{"formula": "CdZn3S3Se", "sg": "Cm", "case": "(010) facet, 3.9 Å slab", "xc": "DFT (r2SCAN)", "surface energy [J/m2]": 0.37}
{"formula": "Ta5Mo2", "sg": "R-3m", "case": "(0001) facet, 6.5 Å slab", "xc": "PET-MAD-S 1.6 (machine-learned potential)", "surface energy [J/m2]": 3.50}
{"formula": "YBiSe", "sg": "P4/nmm", "case": "(100) facet, 10.6 Å slab", "xc": "AM05", "remark": "doubtful: it includes the strain energy of another functional's geometry", "surface energy [J/m2]": 0.51}
{"formula": "CaIn3Bi2", "sg": "C2/c", "case": "(001) surface, 17.9 Å film", "xc": "HSE12", "remark": "doubtful: it includes the strain energy of another functional's geometry", "surface energy [J/m2]": 0.38}
{"formula": "In2AlBSb4", "sg": "Cm", "case": "(010) facet, 6.4 Å slab", "xc": "DFT (r2SCAN)", "surface energy [J/m2]": 0.44}
{"formula": "MgCd2ZnSe4", "sg": "P3m1", "case": "(11-20) facet, 6.3 Å slab", "xc": "DFT (r2SCAN)", "surface energy [J/m2]": 0.38}
{"formula": "In3GaPAs3", "sg": "P3m1", "case": "(11-20) facet, 4.2 Å slab", "xc": "PBEsol+D3(BJ)", "remark": "doubtful: it includes the strain energy of another functional's geometry", "surface energy [J/m2]": 0.71}
{"formula": "SrAu3", "sg": "R-3m", "case": "(11-20) facet, 7.0 Å slab", "xc": "DFT-PBEsol", "surface energy [J/m2]": 0.86}
{"formula": "chromium diphosphide (CrP2)", "sg": "C2/m", "case": "(100) facet, 7.1 Å slab", "xc": "DFT (LDA)", "remark": "doubtful: it includes the strain energy of another functional's geometry", "surface energy [J/m2]": 1.83}
{"formula": "BaAuNiSn2", "sg": "P4/nmm", "case": "(100) facet, 9.4 Å slab", "xc": "DFT (LDA)", "remark": "doubtful: it includes the strain energy of another functional's geometry", "surface energy [J/m2]": 0.91}
{"formula": "La2Ni3Ge", "sg": "P-6m2", "case": "(11-20) surface, 8.2 Å film", "xc": "DFT (r2SCAN)", "surface energy [J/m2]": 1.38}
{"formula": "YCu3P2", "sg": "P-3m1", "case": "(11-20) facet, 5.9 Å slab", "xc": "hybrid DFT (HSE06)", "remark": "doubtful: it includes the strain energy of another functional's geometry", "surface energy [J/m2]": 1.16}
{"formula": "MnPd4", "sg": "I4/m", "case": "(001) surface, 3.9 Å film", "xc": "vdW-DF-C09", "remark": "not the ground state; doubtful: it includes the strain energy of another functional's geometry", "surface energy [J/m2]": 2.15}
{"formula": "BeZnGe2As4", "sg": "I-4", "case": "(100) facet, 11.0 Å slab", "xc": "SOGGA", "remark": "doubtful: it includes the strain energy of another functional's geometry", "surface energy [J/m2]": 1.02}
{"formula": "Ba3MoO6", "sg": "C2/m", "case": "(010) facet, 6.0 Å slab", "xc": "BEEF-vdW", "remark": "doubtful: it includes the strain energy of another functional's geometry", "surface energy [J/m2]": 0.54}
{"formula": "BaMoO4", "sg": "P21/m", "case": "(001) surface, 22.4 Å film", "xc": "PET-MAD-S 1.6 (machine-learned potential)", "surface energy [J/m2]": 0.36}
{"formula": "BaNi2Si", "sg": "Pmmn", "case": "(100) facet, 4.0 Å slab", "xc": "DFT-PBEsol", "surface energy [J/m2]": 1.23}
{"formula": "AuAg5", "sg": "P4/mmm", "case": "(110) facet, 4.1 Å slab", "xc": "DFT-PBEsol", "surface energy [J/m2]": 1.16}
{"formula": "K2MgH3F", "sg": "Immm", "case": "(100) surface, 9.9 Å film", "xc": "DFT-PBEsol", "surface energy [J/m2]": 0.38}
{"formula": "LiVSe2", "sg": "R3m", "case": "(11-20) facet, 13.4 Å slab", "xc": "SCAN+rVV10", "remark": "doubtful: it includes the strain energy of another functional's geometry", "surface energy [J/m2]": 0.88}
{"formula": "CrCo4", "sg": "I4/m", "case": "(110) facet, 3.9 Å slab", "xc": "DFT (r2SCAN)", "remark": "doubtful", "surface energy [J/m2]": 2.76}
{"formula": "indium sesquitelluride (In2Te3)", "sg": "R-3c", "case": "(10-11) facet, 12.2 Å slab", "xc": "PET-MAD-S 1.6 (machine-learned potential)", "surface energy [J/m2]": 0.00}
{"formula": "BaCa2Mg", "sg": "P4/mmm", "case": "(110) facet, 8.3 Å slab", "xc": "WC", "remark": "doubtful: it includes the strain energy of another functional's geometry", "surface energy [J/m2]": 0.45}
{"formula": "alpha-TeVO4", "case": "(001) facet, 18.1 Å slab", "xc": "r2SCAN+rVV10", "remark": "doubtful: it includes the strain energy of another functional's geometry", "surface energy [J/m2]": 0.69}